DFT results

| compound | symmetry | case | theory | remark | highest optical phonon frequency at Γ [cm^-1] |
|---|---|---|---|---|---|
| TiFe2Al | P4/mmm | -2.25% biaxial strain in the (100) plane | PET-OMat-S (machine-learned potential) | without LO-TO splitting | 383 |